Simulation summary

| Crystal | Symmetry | Case | Theory | Specific surface energy [J/m2] |
|---|---|---|---|---|
| defect chalcopyrite zinc selenogallate (101) surface | I4̄, no. 82 | - | r²SCAN | 0.5 |
| cubic perovskite RbPaO₃ (310) surface | - | - | r²SCAN | 1.0 |
| Cr2 Te4 Zn1 (111) surface | Fd3̄m, no. 227 | - | r²SCAN | 0.5 |
| SrPrAl3O7 | Cmm2 | (131) surface | r²SCAN | 1.4 |
| In3 Ir2 Li3 (112̄0) surface | R3m, no. 160 | - | r2SCAN+rVV10 | 1.3 |
| orthorhombic germanium(II) selenide (001) surface | - | - | r2SCAN+rVV10 | 0.3 |
| HgMn2Te4 | Fd-3m | (111) surface | r²SCAN | 0.4 |
| Ga5GeAs3Te | P1 | (03-1) surface | r2SCAN+rVV10 | 0.8 |